Calculations on LiNbO3-type ZnTiO3 [R3c] with GGA-PBEsol yield a ΔE relative to C2/m of -70.60 meV atom⁻¹.

With EAM (force field), we obtain for TiAl3 [Pmm2] a ΔE relative to C2/m of -38.71 meV atom⁻¹.

Calculations on MgZnO2 [R-3m] with GGA-PBEsol yield a ΔE relative to C2/m of 3.64 meV atom⁻¹.

With PBEsol+D3(BJ), we obtain for t-Se (remark: doubtful: it relaxed to a cell whose proportions differ from the given one's by over 8%) a ΔE relative to C2/m of -64.94 meV atom⁻¹.

Calculations on fluorite TiO2 [Fm-3m] with GGA-PBE (remark: doubtful: it includes the strain energy of another functional's geometry) yield a ΔE relative to C2/m of 303.7 meV atom⁻¹.

Calculations on alpha-Ga2O3 [R-3c] with MACE-MPA-0+D3(BJ) (machine-learned potential) yield a ΔE relative to C2/m of 10.03 meV atom⁻¹.

With r²SCAN, we obtain for t-HfO2 (remark: doubtful) a ΔE relative to C2/m of -30.72 meV atom⁻¹.

Calculations on ferroelectric LiNbO3 [R3c] (initial space group Cc) with GGA-PBEsol yield a ΔE relative to C2/m of -49.48 meV atom⁻¹.

Calculations on AlTaO4 [I41md] with MACE-MPA-0 (machine-learned potential) yield a ΔE relative to C2/m of 35.64 meV atom⁻¹.

With r²SCAN, we obtain for CuAu-ordered GaAlN2 [P-4m2] a ΔE relative to C2/m of -187.3 meV atom⁻¹.

With PET-OMAD-S (machine-learned potential), we obtain for BiI [P63/mmc] (remark: doubtful: it includes the strain energy of another functional's geometry) a ΔE relative to C2/m of 709.7 meV atom⁻¹.

Calculations on CoCu [Pm-3m] with MACE-MPA-0 (machine-learned potential) yield a ΔE relative to C2/m of 150.9 meV atom⁻¹.